transition-state theory on PBEsol with r2SCAN+rVV10's prefactor gives a single Y adatom on Ir(100) (remark: the same calculation in r2SCAN+rVV10 missed its lab check on barriers) an adatom hop rate per path along the easy diffusion direction at 25 °C of 2.0 s⁻¹, an adatom hop rate per path along the easy diffusion direction at 100 °C of 540 s⁻¹, an adatom hop rate per path along the easy diffusion direction at 250 °C of 310000 s⁻¹ and an adatom hop rate per path along the easy diffusion direction at 400 °C of 1.1e+07 s⁻¹. transition-state theory on PBEsol with r2SCAN+rVV10's prefactor predicts that a lone Mn adatom on 1.5% biaxially compressed Pt(111) (remark: not checked against measurements) has an adatom hop rate per path along the easy diffusion direction at 25 °C of 7e+09 s⁻¹, an adatom hop rate per path along the easy diffusion direction at 100 °C of 2.3e+10 s⁻¹ and an adatom hop rate per path along the easy diffusion direction at 250 °C of 8.8e+10 s⁻¹. transition-state theory on r2SCAN+rVV10 gives a single Mo adatom on monolayer WSe2 under 1.5% of biaxial tension (remark: this method missed its lab check on barriers; only a scale, as the barrier is under 3 kT) an adatom hop rate per path along the easy diffusion direction at 100 °C of 1.4e+11 s⁻¹, an adatom hop rate per path along the easy diffusion direction at 250 °C of 2.8e+11 s⁻¹ and an adatom hop rate per path along the easy diffusion direction at 400 °C of 4.2e+11 s⁻¹. transition-state theory on rev-vdW-DF2 with r2SCAN+rVV10's prefactor predicts that single-atom Rh on monolayer h-BN (remark: the same calculation in r2SCAN+rVV10 missed its lab check on barriers; only a scale, as the barrier is under 3 kT) has an adatom hop rate per path along the easy diffusion direction at 25 °C of 1.7e+11 s⁻¹, an adatom hop rate per path along the easy diffusion direction at 100 °C of 2.6e+11 s⁻¹, an adatom hop rate per path along the easy diffusion direction at 250 °C of 4e+11 s⁻¹ and an adatom hop rate per path along the easy diffusion direction at 400 °C of 5e+11 s⁻¹.